compound & symmetry & case & method & remark & substitution energy [eV] \\
\hline
Sn$_4$ZrHf$_2$Au$_4$ & Fmm2 & Sn-site Zn (site 1 of 2), 1 in 12 & HSE & doubtful: it includes the strain energy of another functional's geometry & 1.69 \\
CaCuO2 & P4/mmm & Cl substituting for O, 1 in 16 & SevenNet-l3i5 (machine-learned potential) & - & 1.83 \\